clean cubic TaN(100) in a distorted geometry, surface Ta atom (bonded to 5 N, and to As of the adsorbate; 0.6 Å below the adsorbate-free surface's top heavy atom; one of 2 alike) beside reacted AsH3 (split into AsH2 (on Ta) and H (on Ta)), surface concentration Γ = 0.65 nm⁻² / RPBE ΔSCF on r²SCAN+rVV10 geometries (remark: its lab check passed, but had no case like this; the thin slab distorts; the surface is metastable, as it has a lower form; the slab is probably too thin, so it may be 0.4 eV off; its calibration, in a metal, may not carry over; other products may be lower) / Ta 4f7/2 XPS peak position on a Fermi-referenced binding-energy scale calibrated with one measured line 23.59 eV